According to r²SCAN+rVV10//rev-vdW-DF2, RuOF4 adsorbed on B-precovered Ru(0001) with 23.6 B atoms per nm² (periodic surface cell of 1.02 square nanometres) (remark: the same calculation in rev-vdW-DF2 missed its lab check on clean surfaces; it may split as it lands; the layer has a lower arrangement that the search missed; the search may have missed a lower arrangement of the layer; it binds differently on the clean surface) has a ΔΔE_ads vs. clean surface (positive = weaker binding) of -0.12 eV.
At the RPBE//rev-vdW-DF2 level, NH3 adsorbed on Rh(111) precovered with 1.9 (MeCp) per nm² (1.57 nm² cell) (remark: the same calculation in rev-vdW-DF2 missed its lab check on clean surfaces; the clean surface's cell may differ in width) shows a ΔΔE_ads vs. clean surface (positive = weaker binding) of 0.39 eV.
At the rev-vdW-DF2 level, MoO2Cl2 adsorbed on B-precovered Mo(321) with 16.2 B atoms per nm² (periodic surface cell of 1.11 square nanometres) (remark: this method missed its lab check on clean surfaces; it may split as it lands; an adsorbed state may be short-lived; the search may have missed a lower arrangement of the layer) shows a ΔΔE_ads vs. clean surface (positive = weaker binding) of 2.74 eV.
According to optB88-vdW//rev-vdW-DF2, COOH on iridium(111) with a Me-amd precoverage of 2.5 per nm² (1.61 nm² cell, Me-amd: N,N'-dimethylacetamidinate) (remark: the same calculation in rev-vdW-DF2 missed its lab check on clean surfaces; the clean surface's cell may differ in width) has a ΔΔE_ads vs. clean surface (positive = weaker binding) of -0.03 eV.